Calculated properties

HSE06 run on Rh3Cu7 [C2/m], (110) surface, 14.1 Å film finished: density of states within about 0.2 eV of the Fermi level = 0.462 states/eV per atom
r2SCAN run on orthorhombic ordered Ta1.5Nb2.5Si3 [Amm2, no. 38] finished: mean distance from Ta to its 10 nearest neighbours = 2.788 Å